DFT results

| crystal | system | method | remark | thermodynamic energy threshold E_thr at 0 K [eV] |
|---|---|---|---|---|
| the gas-phase dissociative ionization e⁻ + InMe3(CO) → InMe2(CO)⁺ + CH3 + 2 e⁻ | - | B2GP-PLYP-D3(BJ)//ωB97X-D3(BJ) | not checked against measurements | 8.22 |
| gas-phase electron-impact dissociative ionization e + ScCl2I → ScCl2⁺ + I + 2e | - | r2SCAN-D4//ωB97X-D3(BJ) | not checked against measurements | 10.75 |
| gas-phase dissociative electron attachment e⁻ + Ta(NtBu)(NH2)3 → Ta(NtBu)(NH2)2⁻ + NH2 | - | ωB97M-V//ωB97X-D3(BJ) | not checked against measurements | 3.90 |
| gas-phase dissociative electron attachment e⁻ + HfCp2(NH2)2 → HfCp2(NH2) + NH2⁻ | - | ωB97M-V//ωB97X-D3(BJ) | not checked against measurements | 3.08 |
| gas-phase dissociative electron attachment e⁻ + MoCp(CO)3 → MoCp(CO)2⁻ + CO | - | PBE0-D3(BJ)//ωB97X-D3(BJ) | not checked against measurements | 0.62 |
| gas-phase electron-impact dissociative ionization NbO + e⁻ → O⁺ + Nb + 2e⁻ | - | CCSD(T)//ωB97X-D3(BJ) | not checked against measurements; some of this molecule's thresholds have a large triples correction | 21.25 |
| gas-phase dissociative ionization e⁻ + CH2NHMe → MeN=CH2⁺ + H + 2 e⁻ | parent molecule: methylaminomethyl radical | PBE0-D3(BJ)//ωB97X-D3(BJ) | not checked against measurements | 10.43 |
| gas-phase dissociative electron attachment e⁻ + SiH3CH2SiH2Me → SiH3CH2SiH2 + CH3⁻ | parent molecule: 1,3-disilabutane | B2GP-PLYP-D3(BJ)//ωB97X-D3(BJ) | not checked against measurements | 3.75 |